First-principles data

At the r2SCAN+rVV10 level, Ba2InNZn [P2_1/m] shows a reflectance dip wavelength of 420 nm and a dip reflectance of 26 %.
At the DFT-r2SCAN level, B2CaRh3 [P6/mmm] shows a reflectance dip wavelength of 390 nm and a dip reflectance of 37 %.
At the DFT-r2SCAN level, Ir5Mo [P-62m] shows a reflectance dip wavelength of 400 nm and a dip reflectance of 63 %.
At the DFT-r2SCAN level, Cu4Ti2Zn3 [P-3m1] shows a reflectance dip wavelength of 420 nm and a dip reflectance of 39 %.